Calculated properties

We ran DD-PBE0 on O interstitial in low-density amorphous InGaZnO$_{4}$ (5.24 g/cm³) (at a site where it rests at charge 0 as a peroxide ion, with O bonded to Ga at 1.89 Å, Zn at 2.11 Å, and O bonded to Ga at 1.93 Å, Zn at 2.18 Å) (remark: a learned potential made the glass; not checked against measurements, and a related check on crystals missed; one site in one model) and found that its E$_{CBM}$ - E(0/2−) is 1.60 eV and its E(0/2−) - E$_{VBM}$ is 2.14 eV.